{"compound": "Hf8Ru3Pd", "space_group": "P4/mmm", "method": "GGA-PBEsol", "density of states within about 0.4 eV of the Fermi level [states/eV per atom]": 0.888, "shear modulus (Hill average) [GPa]": 74.10, "Young's modulus (Hill average) [GPa]": 192.2, "elastic constant C11 [GPa]": 279.7, "elastic constant C12 [GPa]": 101.5, "elastic constant C13 [GPa]": 114.4}
{"compound": "TaRh", "space_group": "Pmma", "method": "HSEsol+SOC", "density of states within about 0.4 eV of the Fermi level [states/eV per atom]": 0.659}
{"compound": "CaPdGe", "space_group": "P21/c", "system": "constrained to the CaPdSi lattice", "method": "AM05", "density of states within about 0.4 eV of the Fermi level [states/eV per atom]": 0.406}
{"compound": "Au3Ga", "space_group": "R3", "method": "optB88-vdW", "density of states within about 0.4 eV of the Fermi level [states/eV per atom]": 0.234}
{"compound": "B7NSb6", "space_group": "I-4m2", "method": "GGA-PBEsol", "density of states within about 0.4 eV of the Fermi level [states/eV per atom]": 0.088}
{"compound": "Hf3Ti2Se7Te3", "space_group": "P3m1", "method": "vdW-DF-C09", "density of states within about 0.4 eV of the Fermi level [states/eV per atom]": 0.345}
{"compound": "Ti5Al11", "space_group": "P4mm", "system": "+3.6% uniaxial strain along [110], other dimensions held", "method": "optB88-vdW", "density of states within about 0.4 eV of the Fermi level [states/eV per atom]": 0.492}
{"compound": "Ni4CoCu3O8", "space_group": "R-3m", "method": "BEEF-vdW", "density of states within about 0.4 eV of the Fermi level [states/eV per atom]": 0.945, "spin polarisation near the Fermi level [%]": -7.46, "largest spin moment on one atom [μB]": 0.260}
{"compound": "C18H10Cl2P2O4", "space_group": "P21/c", "method": "r²SCAN+rVV10", "density of states within about 0.4 eV of the Fermi level [states/eV per atom]": 0.073}
{"compound": "TlCuO", "space_group": "P21/m", "method": "GGA-PBEsol", "density of states within about 0.4 eV of the Fermi level [states/eV per atom]": 0.168}
{"compound": "Ta4Ru2NiAl9", "space_group": "P4mm", "method": "r²SCAN+SOC", "density of states within about 0.4 eV of the Fermi level [states/eV per atom]": 0.621}
{"compound": "BaCaCd2Bi4", "space_group": "Imma", "method": "MGGAC", "remark": "doubtful", "density of states within about 0.4 eV of the Fermi level [states/eV per atom]": 0.262}
{"compound": "Pt3Pd2In", "space_group": "Fddd", "system": "7.5 GPa", "method": "GGA-PBEsol", "density of states within about 0.4 eV of the Fermi level [states/eV per atom]": 0.799}
{"compound": "NaRhAs", "space_group": "P213", "system": "constrained to the SrRhAs lattice", "method": "rev-vdW-DF2", "density of states within about 0.4 eV of the Fermi level [states/eV per atom]": 0.603}
{"compound": "HfZrTi6Mn4", "space_group": "I4/mmm", "system": "10 GPa", "method": "GGA-PBEsol", "remark": "doubtful: the average over energy may be far from the value at the Fermi level itself, and can even change the other way", "density of states within about 0.4 eV of the Fermi level [states/eV per atom]": 1.155}
{"compound": "Ti4CoCu8Al3", "space_group": "P4/mmm", "system": "8 GPa", "method": "GGA-PBEsol", "density of states within about 0.4 eV of the Fermi level [states/eV per atom]": 0.772, "spin polarisation near the Fermi level [%]": -10.89, "largest spin moment on one atom [μB]": 1.203}
{"compound": "ScFeGe", "space_group": "I4/mmm", "system": "no spin", "method": "r²SCAN", "density of states within about 0.4 eV of the Fermi level [states/eV per atom]": 0.476, "energy relative to the ferromagnetic start [meV per Fe atom]": 322.7}
{"compound": "MnFe3B4", "space_group": "Pmm2", "method": "GGA-PBEsol", "density of states within about 0.4 eV of the Fermi level [states/eV per atom]": 0.701, "spin polarisation near the Fermi level [%]": -36.21, "largest spin moment on one atom [μB]": 1.556}
{"compound": "Cr2Ti3Hf2N7", "space_group": "R3m", "method": "r²SCAN+rVV10", "density of states within about 0.4 eV of the Fermi level [states/eV per atom]": 0.299, "spin polarisation near the Fermi level [%]": -21.49, "largest spin moment on one atom [μB]": 2.388}
{"compound": "Hf4NbMoN6", "space_group": "Amm2", "method": "rMS-RPBEl", "density of states within about 0.4 eV of the Fermi level [states/eV per atom]": 0.309}
{"compound": "Hf3Zr2TiPd6", "space_group": "Cmm2", "method": "GGA-PBEsol", "density of states within about 0.4 eV of the Fermi level [states/eV per atom]": 0.906}
{"compound": "RhCoRu2Ni2", "space_group": "Cm", "system": "8 GPa", "method": "MS-PBEl", "density of states within about 0.4 eV of the Fermi level [states/eV per atom]": 1.170, "spin polarisation near the Fermi level [%]": -3.19, "largest spin moment on one atom [μB]": 1.675}
{"compound": "MgMn7S4Se4", "space_group": "P3m1", "method": "GGA-PBEsol", "remark": "not the ground state", "density of states within about 0.4 eV of the Fermi level [states/eV per atom]": 0.442, "spin polarisation near the Fermi level [%]": -66.17, "largest spin moment on one atom [μB]": 4.148}
{"compound": "Co2Au10InSn3", "space_group": "Cm", "system": "nonmagnetic calculation", "method": "GGA-PBEsol", "density of states within about 0.4 eV of the Fermi level [states/eV per atom]": 0.593, "energy relative to the ferromagnetic start [meV per Co atom]": 34.49}